HgZnSeTe (space group P3m1, trigonal) by Stillinger-Weber (force field) => Voigt–Reuss–Hill shear modulus 19.09 GPa, Young's modulus (Voigt–Reuss–Hill average) 51.38 GPa, elastic stiffness c11 75.98 GPa, elastic stiffness c12 42.72 GPa, elastic stiffness c13 42.48 GPa, elastic stiffness c33 94.37 GPa
Na4Ag4SeSTe2 (space group I4mm) by PET-MAD-S 1.6 (machine-learned potential) => K0 36 GPa
Ta3CN2 (space group Amm2), (010) surface, 4.5 Å film by r²SCAN => mean nearest-neighbour distance 2.003 Å, film thickness (nucleus to nucleus) 3.533 Å, separation of the closest pair of atoms 1.980 Å
Li2IrGa (space group F-43m, cubic) by GGA-PBE => electronic density of states near the Fermi level (within about 0.2 eV) 0.286 states/eV per atom, average band velocity magnitude at EF 8.413 10⁵ m/s
ZrB12(001) slab (space group Fm-3m, cubic), 3.7 Å film by GGA-PBEsol => work function 5.95 eV
Sc6In2CN (space group Fm-3m, cubic) by GGA-PBE => electronic density of states near the Fermi level (within about 0.4 eV) 0.346 states/eV per atom, Voigt–Reuss–Hill shear modulus 82.27 GPa, Young's modulus (Voigt–Reuss–Hill average) 194.5 GPa, largest normal-mode wavenumber at the simulation cell's Brillouin-zone center 505.9 cm⁻¹, ΔH_mix relative to Sc3InN (Pm-3m) and Sc3InC (Pm-3m) -8.939 meV/atom
ordered NiSe0.5Te0.5 (space group P4mm, tetragonal) by DFT-LDA => formation energy per atom -0.24 eV/atom
ordered W0.5Mo0.5O3 (space group P4mm, tetragonal), neutral O vacancy (VO) (next to 1 Mo), 32-atom cell, from the pure elements by GGA-PBEsol => defect formation enthalpy ΔHf 2.89 eV